Calculated properties

NiTi2P (100) surface (space group #11), 9.1 Å film by MACE-MPA-0 (machine-learned potential) -> surface energy 2.01 J/m²
VZnO3 (010) surface (space group #63), 20.3 Å film by DFT (PBEsol) -> surface energy 0.75 J/m²
Ni4Si (110) surface (space group #87), 7.7 Å film by mBEEF (remark: doubtful: it includes the strain energy of another functional's geometry) -> surface energy 2.45 J/m²
SnAg6Mg8 (10-11) surface (space group #148), 12.8 Å film by optPBE-vdW (remark: doubtful: it includes the strain energy of another functional's geometry) -> surface energy 0.92 J/m²
Mn3Nb2Ta (110) surface (space group #123), 4.3 Å film by r2SCAN meta-GGA -> surface energy 2.34 J/m²
RhLaMgGe2 (100) surface (space group #119), 6.2 Å film by r2SCAN meta-GGA -> surface energy 1.41 J/m²
PdScP (001) surface (space group #62), 7.4 Å film by DFT (PBEsol) -> surface energy 1.99 J/m²
PtAu (space group P63/mmc), (10-10) surface, 12.1 Å film by HISS (remark: doubtful: it includes the strain energy of another functional's geometry) -> surface energy 1.16 J/m²
Mo2Ta5 (0001) surface (space group #166), 6.5 Å film by DFT (PBEsol) -> surface energy 3.62 J/m²
AlIn4As5 (100) surface (space group #82), 9.5 Å film by r2SCAN meta-GGA -> surface energy 0.90 J/m²
Zn5Zr4Hf (110) surface (space group #123), 9.3 Å film by r2SCAN meta-GGA -> surface energy 1.86 J/m²
chalcopyrite GaCuSe2 (110) surface, 4.0 Å film by DFT-LDA (remark: doubtful: it includes the strain energy of another functional's geometry) -> surface energy 0.57 J/m²
BaIn2Te4 (space group P4/nbm), (100) surface, 12.7 Å film by MS-PBEl (remark: doubtful: it includes the strain energy of another functional's geometry) -> surface energy 0.13 J/m²
GaY2Te (001) surface (space group #63), 4.1 Å film by HSE06 hybrid DFT (remark: doubtful: it includes the strain energy of another functional's geometry) -> surface energy 0.98 J/m²
MgSiPAs (010) surface (space group #9), 16.5 Å film by r2SCAN meta-GGA -> surface energy 0.82 J/m²
AgPd4 (001) surface (space group #71), 6.9 Å film by r2SCAN meta-GGA -> surface energy 1.79 J/m²